First-principles data

According to PBEsol, Ge$_2$Si (I4$_1$/amd, #141) has a theoretical E$_g$ (direct) of 0.461 eV.
At the PBEsol level, Ga$_2$BP$_3$ (P3m1, #156) shows an E$_f$ of -0.19 eV atom⁻¹.
At the LDA level, ordered GeS$_{0.5}$Te$_{0.5}$ (R3m, #160) ((0001) in-plane biaxial strain of +0.75%) shows a hole effective mass (harmonic mean over directions) of 0.107 m_e, an E(ε) − E(0) of 0.918 meV/atom and an average of the two in-plane principal stresses (tension taken as positive) of 0.871 GPa.
According to PBEsol, HfNb$_2$CN$_2$ (P$\bar{3}$m1, #164) has an average DOS within approximately ±0.2 eV of the Fermi level of 0.378 states/eV per atom, a Hill shear modulus of 174.9 GPa, a VRH Young's modulus of 438.8 GPa, a second-order elastic constant C$_{11}$ of 516.8 GPa, a second-order elastic constant C$_{12}$ of 152.5 GPa and a second-order elastic constant C$_{13}$ of 217.1 GPa.